DFT results

crystal & symmetry & case & theory & remark & result \\
\hline
LaRhGa3(100) slab & I4mm & 8.6 Å film & hybrid DFT (HSE06) & doubtful: it includes the strain energy of another functional's geometry & surface energy 1.16 J/m² \\
Pt12GaSn3 & P4/mmm & - & TM & - & density of states within about 0.4 eV of the Fermi level 0.399 states/eV per atom \\
CdHgS2 & Pna21 & Cu substituting for Hg, 1 in 8 & hybrid DFT (HSE06) & - & calculated widest gap near the Fermi level 1.199 eV; calculated gap between filled and empty levels 0.000 eV \\
Y4Ni2Si3Ge & Cm & - & hybrid DFT (HSE06) & doubtful: it includes the strain energy of another functional's geometry & energy of mixing from Y2NiSi2 and Y2NiGe2 in the C2/m structure 0.978 meV/atom \\
CsRb4Br5 & Immm & barium at the rubidium position (BaRb) (site 2 of 2), 1 in 12 & r²SCAN+D4 & doubtful: it includes the strain energy of another functional's geometry & substitution energy 0.79 eV \\
Pt2CuGa & P4/mmm & - & DFT (r2SCAN) & - & density of states within about 0.4 eV of the Fermi level 0.226 states/eV per atom; shear modulus (Hill average) 77.82 GPa; Young's modulus (Hill average) 208.1 GPa; elastic constant C11 307.4 GPa; elastic constant C12 168.5 GPa; elastic constant C13 174.3 GPa \\
CdSbO2Cl(010) slab & P2_1/m & 6.0 Å film & HISS+SOC & - & electron affinity 2.67 eV \\
Pt3TaTeSe7 & - & neutral Te-on-Pt antisite (next to 4 Se and 2 Te) in a sheet, 36-atom cell & hybrid DFT (HSE06) & doubtful & work function 4.70 eV \\
CaRuSn & - & (100) film, about 9 Å thick (on the ordered crystal's own axes), with Y for the outermost Ca & DFT (PBEsol) & - & density of states within about 0.2 eV of the Fermi level 0.717 states/eV per atom \\
Ir6Al2B & - & (111) film, about 9 Å thick (on the ordered crystal's own axes), with In for the outermost Al & hybrid DFT (HSE06) & - & calculated band gap 0.00 eV \\
PbSi2C3 & P3m1 & - & hybrid DFT (HSE06) & - & calculated widest gap near the Fermi level 0.765 eV; calculated gap between filled and empty levels 0.765 eV \\
Sb2SSe2 & R3m & - & r²SCAN+D3(BJ) & - & formation energy -0.27 eV per atom \\